{"compound": "Lu2AuCu", "space_group": "Pmc21", "method": "HSEsol", "calculated band gap [eV]": 0.0}